First-principles data

ωB97M-V//r2SCAN+rVV10 with a CCSD(T) cluster correction predicts that the etch step (*O)2SiF2 + HCl(g) → (*O)SiClF2 + *OH (HCl breaking the Si-O back bond; once the site has reacted with 1 HF) on hydroxylated α-cristobalite SiO₂(101) surface with a single-silanol density of 4.9 OH/nm² (1.63 nm² cell) (remark: not checked against measurements) has an initial-state adsorption energy E_ads (negative values indicate binding) of -0.44 eV and an E(product) − E(separated reactants) of 0.31 eV.